First-principles data

rev-vdW-DF2 gives an ordered monolayer of the phosphonic acid C11H25O3P (R-PO(OH)2 → RPO3H* + H*, R = undecyl, H* on a surface anion) on bare monoclinic HfO$_2$($\bar{1}$11) substrate (2.29 molecules/nm², 1 per cell) (remark: this kind of calculation missed its lab check; such tilts were far too large; protons moved, so the layer isn't quite the equation's product) a polar angle of the tail axis measured from the substrate normal of 67 deg.